PBEsol ΔSCF on r2SCAN geometries predicts that C_O–C_O in corundum (Al2O3) (charge -2, atom: C with 4 Al at 1.86 to 2.20 Å and 1 C at 1.90 Å, part of the defect) (remark: such values missed their lab check; less sure, as charge may have moved towards the hole) has a C 1s BE shift referenced to the carbon-on-aluminum defect with charge +1 of -11.34 eV.

r2SCAN ΔSCF predicts that the point defect C_i in alpha-quartz SiO2 (P3221, #154) (charge 0, atom: C with 1 O at 1.24 Å and 2 Si at 1.87 Å, part of the defect) (remark: such values missed their lab check) has a C 1s BE shift referenced to the carbon-on-silicon defect with charge 0 of -6.09 eV, an initial-state contribution to the C 1s core-level shift relative to substitutional C on the Si site in charge state 0 of -5.50 eV and a core-hole screening contribution to the C 1s binding-energy shift with respect to substitutional C_Si with charge 0 of -0.59 eV.

PBEsol ΔSCF on r2SCAN+rVV10 geometries predicts that a C atom (in C10H24MoN3; bonded to 3 H and N; one of 2 alike) of the adsorbed product of the step N-H* + Mo(NtBu)2(NMe2)2 → N-Mo(NtBu)2(NMe2)* + HNMe2 on (0001) surface of β-Si3N4 with NH2 and NH coverages of 6.0 and 6.0 nm⁻² (coverage 0.67 per nm²) (remark: not checked against measurements; the product may have lower forms) has a core-level C 1s binding-energy shift (relative to C bonded to 3 H and N in gaseous Mo(NtBu)2(NMe2)2) of -1.04 eV.

r2SCAN ΔSCF on r2SCAN+rVV10 geometries gives a C atom (bonded to 2 H and 2 C; one of 2 alike) of intact adsorbed BuNH2 on Ru(0001), with a full layer of H in fcc hollows (coverage 0.99 per nm²) (remark: not checked against measurements; the hole is probably overscreened in this small cell) a core-level C 1s binding-energy shift (relative to C bonded to 2 H and 2 C in gaseous BuNH2, 1.52 and 1.53 Å from its heavy neighbours, after adding the adsorbate-free surface's work function) of -0.56 eV and a final-state (screening) part of the C 1s shift (relative to C bonded to 2 H and 2 C in gaseous BuNH2, 1.52 and 1.53 Å from its heavy neighbours, after adding the adsorbate-free surface's work function) of -1.70 eV.